1. BeO (10−10) (wurtzite structure)/Ba (110) interface: r2SCAN+rVV10 (remark: this method failed a lab check: a work of adhesion's change between two substrates) ideal work of separation 0.620 J m⁻², metal–substrate work of adhesion Wa (not exceeding 2σ_metal) 0.619 J m⁻², wetting angle 56.4 degrees
2. film of hexagonal Ru (10-11) on tetragonal Sr3SiO5 (110): r2SCAN+rVV10 (remark: this method failed a lab check: work of separation) ideal work of separation 1.17 J m⁻²
3. film of H-phase Ti2AlN (0001) on orthorhombic KO (111): r2SCAN+rVV10 (remark: this method failed a lab check: work of separation) ideal work of separation 0.437 J m⁻²
4. film of hexagonal TaS2 (0001) on zircon-type HfSiO4 (100): r2SCAN+rVV10 (remark: this method failed a lab check: work of separation) ideal work of separation 0.412 J m⁻²